Within r2SCAN+rVV10, AgLiBr2 (P3m1, #156) is found to have a mean Bader charge (Li) of 0.90 e, a mean Bader charge (Ag) of 0.48 e and a mean Bader charge (Br) of -0.69 e.

Within r2SCAN, Ho2SiO4Se (Pbcm, #57) is found to have an elastic constant (C44) of 64.4 GPa, an elastic constant (C55) of 56.7 GPa and an elastic constant (C66) of 74.6 GPa.

Within r2SCAN, Ga2Zn15Y2 (R-3m, #166) is found to have a unscreened plasma energy of free electrons of 4.54 eV, a least unscreened plasma energy over polarisations of 4.30 eV, a lowest plasmon of 12.96 eV, a sunlight absorbed by an opaque piece of 34 %, a daylight through a 10 nm film of 11 % and a width of hyperbolic range of 0.00 eV.

Within r2SCAN, Y3TbS6 (P21/m, #11) is found to have an electron effective mass of 0.78 electron masses.

Within r2SCAN+U, MnNbP2O8 (P21/m, #11) is found to have an effective density of valence states at 300 K of 4.4e+20 per cm³, a distance to the next valence band of its spin of 0.00 eV and a distance to the valence top of the other spin of 1.42 eV.

Ti4In5Al (P4/m) was studied in r2SCAN, where its mean Bader charge (Ti) equals 0.90 e, its mean Bader charge (In) equals -0.70 e and its mean Bader charge (Al) equals -0.06 e.

Within r2SCAN+U, MnSrF4 (Cmc21, #36) is found to have a magnetic moment of 0.0 μB per atom.

Within r2SCAN+rVV10, Tl8TeI3Cl3 (R-3m) is found to have a band centre from the valence band top (filled shells, Te 5p) of -1.14 eV, an electrons per atom (filled shells, I 5p) of 5.2, a band centre from the valence band top (filled shells, I 5p) of -1.92 eV, an electrons per atom (filled shells, Cl 3p) of 5.4 and a band centre from the valence band top (filled shells, Cl 3p) of -2.97 eV.

Within r2SCAN+rVV10, KRb2HTe (P4/mmm, #123) is found to have a calculated band gap of 2.9 eV.

Within r2SCAN, Au5Ag2Sr4 (P2/m, #10) is found to have a reflectance (450 nm) of 50 %, a reflectance (550 nm) of 52 %, a reflectance (633 nm) of 49 % and a reflectance (650 nm) of 48 %.

ScPd9Ga2 (P4/mmm) was studied in r2SCAN, where its absorption of a small sphere in water (400 to 700 nm) equals 12 μm²/μm³ and its absorption of a small sphere in water (700 to 1350 nm) equals 4.6 μm²/μm³.

Within r2SCAN, Al3Ni12Co (P4/mmm, #123) is found to have a field gradient Vzz (Co) of -3.69 ×10²¹ V/m², a field gradient's asymmetry (Co) of 0.00, a quadrupole coupling size (Co) of 37.5 MHz and a highest NQR line (Co) of 8.04 MHz.

Within r2SCAN+rVV10, C10H7N5O2 (Cc) is found to have an electrons per atom (filled shells, N 2p) of 3.1 and a band centre from the valence band top (filled shells, N 2p) of -5.50 eV.

Within r2SCAN, HfFeSb (P-62m) is found to have a density of 10.9 g/cm³.

Cm2OS2 (P21/c, #14) was studied in r2SCAN, where its nearest neighbours (Cm–O) equals 2.31 Å and its nearest neighbours (Cm–S) equals 2.82 Å.

Within r2SCAN shifted to the HSE06 gap, Zn2SrP2 (I4/mmm, #139) is found to have a calculated onset above band gap of 0.61 eV, an onset of direct absorption at 10 per μm of 2.81 eV, a direct absorption at 589 nm of 3.8 per μm and an efficiency of an ideal solar cell 0.5 μm thick by direct absorption of 16.2 %.